DFT results

At the r2SCAN level, Ba2LaIrO6 (space group #12) shows a volume dependence of the magnetic moment, ∂ln m/∂ln V of 0.08 and an incompressibility K of 134 GPa.

According to r2SCAN, Ti2Ge (space group #194) has a volume dependence of the magnetic moment, ∂ln m/∂ln V of 4.81 and an incompressibility K of 137 GPa.